Simulation summary

Within GGA-PBEsol, Ni9Cu2Ag in C2/m (remark: doubtful: it relaxed to a cell whose proportions differ from the given one's by over 8%) is found to have a mixing energy relative to Ni3Cu and Ni3Ag in the R-3m structure of 3.857 meV/atom, a νH of 0.322, a longitudinal wave speed cL in a polycrystal of 5.732 km/s, a vt (polycrystal) of 2.936 km/s and a θD^el of 439.6 K.